DFT results

crystal	space group	case	functional	remark	result
ScAl	Pm-3m	free-standing 1.19 nm thick (110) film, 5 atomic layers, 300 K, current along [001]	RPBE on rescaled r2SCAN geometries	not checked against measurements	width-normalized ballistic conductance 6.37 G₀/nm; conductance per unit cross-section in the ballistic limit 0.409 ×10¹⁵ S/m²; ratio of ballistic conductance per cross-sectional area to that of the bulk 1.08; fraction of bulk conductivity at the same constant scattering time 0.931
Al2 Au1	Fm-3m, no. 225	isolated 1.04 nm thick (111) slab, 9 atomic layers thick, terminated on each side by Al 0.87 Å above the next Au plane before relaxation, current in the [10-1] direction at 300 K	PBEsol + non-self-consistent spin-orbit coupling on rescaled r2SCAN geometries	not checked against measurements	width-normalized ballistic conductance 8.67 G₀/nm; conductance per unit cross-section in the ballistic limit 0.646 ×10¹⁵ S/m²; ratio of ballistic conductance per cross-sectional area to that of the bulk 0.971; fraction of bulk conductivity at the same constant scattering time 0.584
Co1 Si1	P213, no. 198	isolated 0.76 nm thick (111) slab, asymmetric 12-layer slab, Co-terminated top cut 0.71 Å above the underlying Si layer, ordered N adlayer of 3 atoms nm⁻² on top, 300 K, transport direction [10-1]	PBEsol on rescaled r2SCAN geometries	not checked against measurements; functionals differ widely on its moments	ballistic conductance per unit width at E − EF = -0.2 eV 2.46 G₀/nm; ballistic conductance per unit width at E − EF = -0.1 eV 2.58 G₀/nm; ballistic conductance per unit width at E − EF = +0.1 eV 2.36 G₀/nm; ballistic conductance per unit width at E − EF = +0.2 eV 2.05 G₀/nm
Pt	Fm-3m	free-standing 0.68 nm thick (111) film, 3 atomic layers, with 7.5 N atoms/nm² adsorbed in an ordered layer on the top face, 300 K, current along [10-1]	RPBE on rescaled PBEsol geometries	not checked against measurements	ballistic conductance per unit width at E − EF = -0.2 eV 10.3 G₀/nm; ballistic conductance per unit width at E − EF = -0.1 eV 9.77 G₀/nm; ballistic conductance per unit width at E − EF = +0.1 eV 7.58 G₀/nm; ballistic conductance per unit width at E − EF = +0.2 eV 7.33 G₀/nm
Pt2 Si1	I4/mmm, no. 139	isolated 0.66 nm thick (101) slab, 6 atomic layers thick, terminated on each side by Pt 0.82 Å above the next Si plane before relaxation, current in the [010] direction at 300 K	DFT (r2SCAN)	not checked against measurements	width-normalized ballistic conductance 4.17 G₀/nm; conductance per unit cross-section in the ballistic limit 0.491 ×10¹⁵ S/m²; ratio of ballistic conductance per cross-sectional area to that of the bulk 0.989; fraction of bulk conductivity at the same constant scattering time 0.931
Al3 Ru2	I4/mmm, no. 139	isolated 0.65 nm thick (110) slab, conduction along [1-10] at 300 K, 3 atomic planes thick	RPBE on rescaled r2SCAN geometries	not checked against measurements	ballistic conductance per unit width at E − EF = -0.2 eV 5.23 G₀/nm; ballistic conductance per unit width at E − EF = -0.1 eV 5.82 G₀/nm; ballistic conductance per unit width at E − EF = +0.1 eV 4.92 G₀/nm; ballistic conductance per unit width at E − EF = +0.2 eV 5.21 G₀/nm
Ni1 Si1	Pnma, no. 62	isolated 1.28 nm thick (100) slab, conduction along [010] at 300 K, slab of 20 atomic layers cleaved to leave Si 0.87 Å above the underlying Ni plane on each face, ordered array of 5.4 Cl adatoms per nm² on the upper face	PBEsol on rescaled r2SCAN geometries	not checked against measurements	width-normalized ballistic conductance 8.04 G₀/nm; conductance per unit cross-section in the ballistic limit 0.488 ×10¹⁵ S/m²; ratio of ballistic conductance per cross-sectional area to that of the bulk 0.846; fraction of bulk conductivity at the same constant scattering time 0.540; ballistic conductance ratio G/G_clean (same crystallographic direction) 0.919
Ti	P63/mmc, no. 194	isolated 3.94 nm thick (0001) slab, conduction along [11-20] at 300 K, 17 atomic planes thick	RPBE on rescaled r2SCAN geometries	not checked against measurements; functionals differ widely on its moments	ballistic conductance per unit width at E − EF = -0.2 eV 28.9 G₀/nm; ballistic conductance per unit width at E − EF = -0.1 eV 28.3 G₀/nm; ballistic conductance per unit width at E − EF = +0.1 eV 38.9 G₀/nm; ballistic conductance per unit width at E − EF = +0.2 eV 52.2 G₀/nm